Calculated properties

1. Nb2Pd2Pt (space group Cmcm): DFT-r2SCAN volume 16.0 Å³ per atom
2. CdHgTe2 (space group I-42d): DFT-HSE06 volume 35.3 Å³ per atom